Calculated properties

crystal & symmetry & method & calculated band gap [eV] \\
\hline
HgF2 & P4/nmm & hybrid DFT (HSE06) & 2.93 \\
tetragonal lead carbonate chloride & P4/mbm, tetragonal & hybrid DFT (HSE06) & 4.31 \\
rhombohedral Ag₃Na₂RbP₂ & R3̄m, rhombohedral & hybrid DFT (HSE06) & 1.13 \\
caesium silver indium chloride double perovskite & Fm3̄m, cubic & hybrid DFT (HSE06) & 2.37 \\
rhombohedral AgRbCs₃I₃ & R3̄m, rhombohedral & hybrid DFT (HSE06) & 2.34 \\
cubic RhV₃H & Pm3̄m, cubic & r2SCAN+rVV10 & 0.00 \\
rhombohedral CdYKTe₃ & R3m, rhombohedral & DD-r2SCANH with spin-orbit coupling & 2.14 \\
hexagonal Be₂ZrScC₂ & P6̄m2, hexagonal & DFT (r2SCAN) & 0.00 \\